r2SCAN molecular dynamics predicts that one impact of a neutral 25 eV Ar atom on α-quartz SiO<sub>2</sub>(0001) with 9.7 geminal silanols per nm² and an OH-for-Cl exchange density of 9.7 nm⁻² (incident along the normal, aimed at a point 0.1 Å from the highest Si atom, on a line that passes 1.31 Å from Cl 1.5 Å above the top and 0.10 Å from Si at the top, slab at 0 K, depths below the host's highest atom, negative above it) (remark: one trajectory, not a mean) has a kinetic energy of the slab (at 1.2 fs) of 0.00 eV, a kinetic energy of the slab (at 7.1 fs) of 0.00 eV, a kinetic energy of the slab (at 13 fs) of 0.01 eV, a kinetic energy of the slab (at 19 fs) of 0.36 eV, a kinetic energy of the slab (at 24.1 fs) of 2.39 eV and a kinetic energy of the slab (at 26.9 fs) of 4.44 eV. transition-state theory on r2SCAN+rVV10 gives one N atom on free-standing monolayer 1H-MoS2 with O in place of one S of the upper face (remark: not checked against measurements; the atom probably desorbs more easily than it passes; rough, by a factor of ten or more; no tunnelling) a log10 of the rate of crossing the barrier through the sheet in s⁻¹ (from where it lands from above, 25 °C) of -14.7, a log10 of the prefactor for crossing the barrier through the sheet in s⁻¹ (from where it lands from above, 25 °C) of 12.0, a log10 of the rate of crossing the barrier through the sheet in s⁻¹ (from where it lands from above, 400 °C) of 0.3 and a log10 of the prefactor for crossing the barrier through the sheet in s⁻¹ (from where it lands from above, 400 °C) of 12.1. PBE0-D3(BJ)//ωB97X-D3(BJ) predicts that the gas-phase dissociative ionization e⁻ + Y(NCO)3 → Y(NCO)2⁺ + NCO + 2 e⁻ (remark: not checked against measurements) has a thermochemical threshold energy at 0 K of 11.56 eV. RPBE gives a 4-atom Nb cluster on bare TaC(100) (unreacted with the surface) (remark: the same calculation in r2SCAN+rVV10 missed its lab check) an energy of the heaped or upright form less the flat-lying form of 2.91 eV. r²SCAN gives an O atom (bonded to 1 In and 3 Zn; 2.85 Å from the defect) at interstitial H (charge +1; as a hydroxyl; nearest metals Zn at 2.4 Å, Zn at 2.4 Å, Zn at 2.5 Å, Zn at 2.6 Å and In at 2.8 Å) in a-InZnO (In:Zn = 1:2) (remark: such values missed their lab check; a learned potential made the glass) a quadrupole coupling C_Q of ¹⁷O of 1.42 MHz and a field-gradient asymmetry η of 0.63. r2SCAN on HSE06 geometries gives Hf<sub>Al</sub>–S<sub>N</sub> in wurtzite aluminium nitride (charge 0, spin 1, about C3v symmetry, nucleus: Al with 4 N at 1.86 to 1.96 Å, 2.78 Å from the atom with the most spin, mean of 3 alike) a quadrupole coupling eQVzz/h of ²⁷Al of -4.21 MHz and a net spin on the atom (in its Voronoi cell) of 0.040 electrons. HSE06 gives the C-site vacancy in the interface region of SiO<sub>2</sub> on a 4H-SiC(1-100) substrate (5.6 Å into the 4H-SiC from interface 2, at a site bonded to 4 Si) (remark: one site in one model; shallow levels aren't counted) a stable charge with the Fermi level at the VBM of 4H-SiC of 2 e and a stable charge with the Fermi level at the CBM of 4H-SiC of -2 e. PW6B95-D3(BJ)//ωB97X-D3(BJ) gives the gas-phase protolysis MoHCp2F + HF → MoCp2F2 + H2 (remark: the same calculation in ωB97M-V missed its lab check on transition metals' reaction enthalpies) a reaction enthalpy at 298 K of -17.3 kJ/mol. r²SCAN predicts that H interstitial at the vacancy-type Frank partial in Si (elemental silicon) (Fd-3m) (Burgers vector 1/3⟨111⟩, line along ⟨110⟩, fault plane (111), core structure: 5/7 ring, with every atom fourfold, one defect per 15.4 Å of line) (remark: this method missed its lab check) has a binding energy to the dislocation (positive if they attract, Fermi level 0.15 eV above the valence band) of 0.73 eV and a binding energy to the dislocation (positive if they attract, Fermi level 0.54 eV above the valence band) of 1.05 eV. rev-vdW-DF2 gives the Br adatom on Si-precovered tetragonal WSi<sub>2</sub>(112) (Si termination plus 14.5 Si adatoms/nm²) (1.24 nm² cell) (remark: the search may have missed a lower arrangement of the layer) a net Bader charge on the adsorbate of -0.64 e, a work function change on adsorption of 0.03 eV and a highest harmonic wavenumber of the adsorbate of 184 cm-1. r2SCAN-D4/SMD//B3LYP-D4 gives the Si(OH)<sub>3</sub>-Si(GeH<sub>3</sub>)<sub>3</sub>/F⁻ etch reaction (SiGe cluster model, Si-Si bond breaking, aqueous) (3 further explicit waters, etchant at 1 mol/L, associative path) (remark: this method missed its lab check) a Gibbs energy of the reactant complex relative to the separated reactants (25 °C) of 5.0 kJ/mol, a Gibbs energy of the first transition state relative to the separated reactants (Si-F forms, 25 °C) of 38.7 kJ/mol, a Gibbs energy of the first intermediate relative to the separated reactants (adduct, 25 °C) of 21.9 kJ/mol, a Gibbs energy of the second transition state relative to the separated reactants (Si-Si breaks, 25 °C) of 31.3 kJ/mol, a Gibbs energy of the second intermediate relative to the separated reactants (with the bond broken and a new group on the center, 25 °C) of -7.9 kJ/mol and a Gibbs energy of the third transition state relative to the separated reactants (H transfer, 25 °C) of -3.4 kJ/mol. r²SCAN gives a Ga atom (bonded to 4 O; 3.80 Å from the defect) at an O vacancy (charge 0; the missing O was bonded to 1 In, 1 Ga and 1 Zn; nearest metals Zn at 1.6 Å, Ga at 1.6 Å, In at 2.2 Å, Ga at 3.2 Å and Ga at 3.7 Å) in amorphous In-Ga-Zn-O (In:Ga:Zn = 3:2:1) (remark: not checked against measurements; a learned potential made the glass; with the core hole its sign may differ) an initial-state Ga 1s binding-energy shift (relative to its element's mean in the defect-free film) of 0.22 eV and an initial-state Ga 1s binding-energy shift (relative to the same atom without the defect) of 0.05 eV.